Simulation summary

| compound | space group | theory | width of the hyperbolic frequency range [eV] | average interband contribution to Im(ε) in the 800–2500 nm range |
|---|---|---|---|---|
| AuInLa$_2$Ru | #11 | r2SCAN | 0.00 | 39 |